First-principles data

CHF3 adsorbed on bare monoclinic HfO2(-111) (coverage 0.76 per nm², intact) was studied in r2SCAN+rVV10, where its slab deformation energy equals 0.07 eV, its adsorbate distortion energy equals 0.06 eV, its interaction energy of adsorbate and substrate frozen in their adsorbed geometries equals -0.89 eV, its nonlocal dispersion contribution to the adsorption energy equals -0.25 eV, its ΔZPE_ads equals 0.02 eV and its harmonic wavenumber of the highest-frequency adsorbate mode equals 3036 1/cm.